Simulation summary

- monoclinic ordered Sn₀.₇₅Ge₀.₂₅O₂ (C2/m): CHGNet 0.3.0+D3(BJ) (machine-learned potential) volume per atom 11.7 A^3/atom